Calculated properties

## tetragonal AgCr3N in P-4m2
DFT-PBEsol results
a-axis length: 3.874 Å
lattice parameter c: 3.935 Å
density: 7.815 g/cm³
average nearest-neighbor distance: 2.094 Å

## orthorhombic S4SnV in Cmmm
DFT-PBE results
average DOS within approximately ±0.2 eV of the Fermi level: 0.367 states/eV per atom
spin polarisation near the Fermi level: 68.10 %
maximum site-projected spin moment: 1.133 Bohr magnetons